Calculated properties

Pb2OF2 in P42/nmc, (100) surface, 16.3 Å film; HSE06; mean distance to the nearest neighbour: 2.318 Å; distance between the film's outermost nuclei: 16.50 Å; shortest distance between two atoms: 2.219 Å
V3S2 in #139, two-dimensional (2D) nanosheet, number of layers: 3; r2SCAN+D3(BJ); mean distance to the nearest neighbour: 2.397 Å; height between the outermost atoms: 20.06 Å; mean spacing of the layers: 7.581 Å
Ba3In2Ge2(1 0 0) in #71, thickness t = 11.2 Å; r²SCAN; mean distance to the nearest neighbour: 3.080 Å; distance between the film's outermost nuclei: 9.510 Å; shortest distance between two atoms: 2.591 Å
Ti2GaC(11-20) in #166, thickness t = 4.6 Å; r²SCAN; mean distance to the nearest neighbour: 2.212 Å; distance between the film's outermost nuclei: 2.952 Å; shortest distance between two atoms: 2.019 Å
Li2SrSnSe4 in I-42m, (100) surface, 10.5 Å film; HSE06; mean distance to the nearest neighbour: 2.609 Å; distance between the film's outermost nuclei: 10.12 Å; shortest distance between two atoms: 2.505 Å
Pd4AgO8(1 1 0) in #12, thickness t = 10.4 Å; r²SCAN; mean distance to the nearest neighbour: 1.993 Å; distance between the film's outermost nuclei: 9.305 Å; shortest distance between two atoms: 1.904 Å
Ru3CuAl8(0 1 0) in #71, thickness t = 12.5 Å; r²SCAN; mean distance to the nearest neighbour: 2.548 Å; distance between the film's outermost nuclei: 10.99 Å; shortest distance between two atoms: 2.489 Å
Mg2InN, (11-20) film, about 8 Å thick (on the ordered crystal's own axes), with Al for the outermost In; GGA-PBEsol; mean distance to the nearest neighbour: 2.237 Å; height between the outermost atoms: 6.270 Å; distance from a replaced site to the nearest atom of the rest of the film: 2.779 Å
SrSbS2I(1 1 0) in #11, thickness t = 16.8 Å; HSE06; mean distance to the nearest neighbour: 2.700 Å; distance between the film's outermost nuclei: 15.78 Å; shortest distance between two atoms: 2.372 Å
Hg5S3Se2 in C2, (100) surface, 4.7 Å film; GGA-PBEsol; mean distance to the nearest neighbour: 2.382 Å; distance between the film's outermost nuclei: 4.156 Å; shortest distance between two atoms: 2.335 Å
Hf5Se4 in I4/m, (110) surface, 7.3 Å film; r²SCAN; mean distance to the nearest neighbour: 2.725 Å; distance between the film's outermost nuclei: 4.827 Å; shortest distance between two atoms: 2.700 Å
Ni3P(0 0 1) in #63, thickness t = 13.1 Å; r²SCAN; mean distance to the nearest neighbour: 2.208 Å; distance between the film's outermost nuclei: 12.01 Å; shortest distance between two atoms: 2.156 Å
ScHf3C2S2(11-20) in #156, thickness t = 6.7 Å; r²SCAN; mean distance to the nearest neighbour: 2.275 Å; distance between the film's outermost nuclei: 5.593 Å; shortest distance between two atoms: 2.143 Å
Sr2V2O7, (110) film, about 12 Å thick (on the ordered crystal's own axes), with Se for the outermost O; GGA-PBEsol; mean distance to the nearest neighbour: 1.867 Å; height between the outermost atoms: 11.94 Å; distance from a replaced site to the nearest atom of the rest of the film: 2.305 Å
YIr2B2 in Fddd, (010) surface, 9.2 Å film; r²SCAN; mean distance to the nearest neighbour: 2.190 Å; distance between the film's outermost nuclei: 7.985 Å; shortest distance between two atoms: 1.969 Å
Sc2Co2Zn, (100)-cut slab, approximately 10 Å thick, indexed in the ordered unit cell, with Mn on the outermost Co sites; GGA-PBEsol; mean distance to the nearest neighbour: 2.474 Å; height between the outermost atoms: 8.068 Å; distance from a replaced site to the nearest atom of the rest of the film: 2.491 Å